Crystal, Symmetry, System, Functional, Remark, Result
CdCsLiSe₂, "Cm, no. 8", -, PBEsol, doubtful: it relaxed to a cell whose proportions differ from the given one's by over 8%, hole effective mass m_h* harmonically averaged over directions 0.657 m₀; energy relative to the ordered I4̄m2 structure 21.95 meV/atom
Pt₂S₃Se₃Sn, "P3m1, no. 156", "biaxial ε_∥ = -0.8%, (0001) plane", rVV10, doubtful: the gap is so narrow that the bands may be inverted, hole effective mass m_h* harmonically averaged over directions 0.743 m₀
GaInS₃, "P6₁, no. 169", "biaxial ε_∥ = +2%, (0001) plane", r²SCAN, doubtful: two programs disagree under PBEsol, hole effective mass m_h* harmonically averaged over directions 1.869 m₀
Ga₂MgS₂Se₂, "C2, no. 5", -, r²SCAN, doubtful, hole effective mass m_h* harmonically averaged over directions 0.604 m₀
In₂MgSe₂Te₂, "C2, no. 5", "biaxial ε_∥ = -1.2%, (001) plane", LDA, -, hole effective mass m_h* harmonically averaged over directions 0.230 m₀
dysprosium pyrosilicate, "C2/m, no. 12", -, HSE06, -, hole effective mass m_h* harmonically averaged over directions 1.899 m₀; largest on-site spin moment 4.931 μB
CaGaAsO, P63mc, +2.25% shear strain between [0001] and [1-100], r²SCAN, -, hole effective mass m_h* harmonically averaged over directions 0.235 m₀; strain energy 0.978 meV/atom; shearing stress 0.737 GPa
O₆PtSr₂Ti, "I4/m, no. 87", -, PBEsol, doubtful, hole effective mass m_h* harmonically averaged over directions 1.656 m₀
LaMoN3, P21/m, -2% biaxial strain in the (001) plane, PBEsol, -, hole effective mass m_h* harmonically averaged over directions 1.143 m₀; strain energy 7.790 meV/atom; average in-plane stress (tensile positive) -3.568 GPa
C₁₄H₈Se₂, "P2₁/c, no. 14", "biaxial ε_∥ = +1%, (100) plane", rVV10, doubtful, hole effective mass m_h* harmonically averaged over directions 2.146 m₀
C14H12Cl6Si2, P-1, at 0.5 GPa, HSE06+D3, doubtful, hole effective mass m_h* harmonically averaged over directions 4.668 m₀
O₉PbSn₄, "C2, no. 5", -, SG4, -, hole effective mass m_h* harmonically averaged over directions 1.833 m₀
PbSSeSn, "Pmm2, no. 25", -, LDA, -, hole effective mass m_h* harmonically averaged over directions 0.139 m₀
PbCdSe2, P3m1, -, r²SCAN, -, hole effective mass m_h* harmonically averaged over directions 1.057 m₀
CuHfLiS₄Zn, "P222, no. 16", -1% axial strain in the [010] direction, TPSS, -, hole effective mass m_h* harmonically averaged over directions 1.472 m₀
Ge₃O₈Sr₂, "C2/m, no. 12", -, r²SCAN, doubtful, hole effective mass m_h* harmonically averaged over directions 2.806 m₀
Ti5Pt4NiGe5, R3m, -, r²SCAN, -, hole effective mass m_h* harmonically averaged over directions 0.737 m₀
anti-K2NiF4-type Bi₂Ca₄O, -, shear strain of +3.6% between the [001] and [100] directions, PBEsol, -, hole effective mass m_h* harmonically averaged over directions 0.187 m₀; strain energy 2.539 meV/atom; shearing stress 0.874 GPa
C₁₀H₂₂Cl₄Se₂Sn, "C2/c, no. 15", at p = 2 GPa, HSE06+D3, doubtful, hole effective mass m_h* harmonically averaged over directions 5.188 m₀
Ba₂GaNbO₆, "P4/mmm, no. 123", -1.6% axial strain in the [100] direction, PBEsol, doubtful, hole effective mass m_h* harmonically averaged over directions 1.447 m₀
ruthenium tetracarbonyl, "Ibam, no. 72", -, r²SCAN+rVV10, -, hole effective mass m_h* harmonically averaged over directions 2.148 m₀
krypton, "Fm3̄m, no. 225", "biaxial ε_∥ = +1%, (111) plane", HSE06+D3, doubtful, hole effective mass m_h* harmonically averaged over directions 2.972 m₀
Al₄As₃In₂P₃, "P3m1, no. 156", "biaxial ε_∥ = -0.75%, (0001) plane", optPBE-vdW, -, hole effective mass m_h* harmonically averaged over directions 0.260 m₀
Sr2UMgO6, Fm-3m, -, r²SCAN, -, hole effective mass m_h* harmonically averaged over directions 3.092 m₀; isotropic shear modulus μ (Hill approximation) 61.12 GPa; E_Hill 157.2 GPa; elastic tensor component C11 206.6 GPa; elastic tensor component C12 80.80 GPa
C₁₂H₈AuN₅O₃, "C2, no. 5", "+1.5% (001) biaxial strain, out-of-plane dimension fixed", r²SCAN+D4+SOC, doubtful, hole effective mass m_h* harmonically averaged over directions 2.324 m₀
cyclohexasulfur (elemental sulfur), -, -, r²SCAN+D3(BJ), -, hole effective mass m_h* harmonically averaged over directions 2.337 m₀
AgCs₃Ge₄, "Pmmn, no. 59", -, LDA, -, hole effective mass m_h* harmonically averaged over directions 0.415 m₀
Ge2N2O, Cmc21, +1.12% shear strain between [100] and [010], LDA, doubtful, hole effective mass m_h* harmonically averaged over directions 1.490 m₀
C7H6N4Se, P-1, -, LDA, -, hole effective mass m_h* harmonically averaged over directions 2.385 m₀
Ag₂S₂TeTi, "Cmc2₁, no. 36", -, PBEsol, -, hole effective mass m_h* harmonically averaged over directions 0.587 m₀
Cd₂HgS₄Zn, "Pm, no. 6", "biaxial ε_∥ = +3%, (001) plane", r²SCAN, -, hole effective mass m_h* harmonically averaged over directions 0.355 m₀; strain energy 11.44 meV/atom; average in-plane stress (tensile positive) 2.625 GPa
RbHg2AlTe4, I222, -, PBEsol, -, hole effective mass m_h* harmonically averaged over directions 0.748 m₀; isotropic shear modulus μ (Hill approximation) 8.37 GPa; E_Hill 21.42 GPa; ν_VRH 0.279; longitudinal sound velocity v_l (polycrystalline) 2.140 km/s